Computed values

We ran HSE on LiCu2TaSeS3 (Cm) and found that its energy of mixing from LiCu2TaSe4 and LiCu2TaS4 in the P-42m structure is -2.004 meV/atom.